| Compound | Space group | Method | Calculated band gap [eV] |
|---|---|---|---|
| In2CoNiSb2 | R3m | DFT-PBEsol | 0.00 |
| Zr8C4O | P-4m2 | rSCAN | 0.00 |